Formula	Space group	Method	Remark	Result
PuEr3Rb3S8	R-3m, no. 166	HSE06	4f levels left out	calculated direct band gap 2.12 eV
Mo6AlSi	Pm-3	r²SCAN	-	Mo 4d partial density of states at the Fermi level per eV per Mo atom 0.55; Al 3p partial density of states at the Fermi level per eV per Al atom 0.14; Si 3p partial density of states at the Fermi level per eV per Si atom 0.13
Bi5La3O12	I-43m, no. 217	r2SCAN+SOC	-	valence-band spin splitting 14 meV; SOC-induced conduction-band spin splitting 20 meV
CoBrF	C2/m, no. 12	r2SCAN+U+rVV10	-	Co–F nearest-neighbor distance 2.04 angstrom; Co–Br nearest-neighbor distance 2.53 angstrom